Simulation summary

When Ca2PBr (R-3m) is calculated with r2SCAN, the density is 2.93 g/cm³ and the energy above competing phases is -53 meV/atom.
We ran r2SCAN+U on double perovskite Ba2MnMoO6 and found that its density is 6.28 g/cm³ and its energy above competing phases is -41 meV/atom.
We ran r2SCAN on AcOBr (P4/nmm) and found that its density is 7.61 g/cm³, its energy above competing phases is -189 meV/atom and its cohesive energy is 5.87 eV/atom. Experiment gives it a density of 7.89 g/cm³ (tetragonal).
We ran r2SCAN on A15 Mo3Ir and found that its density is 13.01 g/cm³, its energy above competing phases is 75 meV/atom, its cohesive energy is 6.10 eV/atom and its states at Fermi level is 1.10 per eV per atom.